Relaxed structures from a DFT study of a free-standing 1.7 nm thick (10-10) film of Co (P63/mmc); 16 atomic layers, both faces Co-terminated and cut 0.71 Å above the next layer

They can include metastable forms, forms that only their symmetry keeps from distorting, and reference structures, such as a clean host or a free molecule. Many lattices were held, and may come from another functional.

A film (16 Co atoms, net moment 25.7 μB), relaxed in PBEsol:
16
Lattice="2.454 0 0 0 3.9624 0 0 0 30.6" pbc="T T F"
Co 0 0.991 7.577
Co 1.227 2.972 8.193
Co 1.227 0.991 9.626
Co 0 2.972 10.324
Co 0 0.991 11.757
Co 1.227 2.972 12.459
Co 1.227 0.991 13.881
Co 0 2.972 14.589
Co 0 0.991 16.011
Co 1.227 2.972 16.719
Co 1.227 0.991 18.141
Co 0 2.972 18.843
Co 0 0.991 20.276
Co 1.227 2.972 20.974
Co 1.227 0.991 22.407
Co 0 2.972 23.023
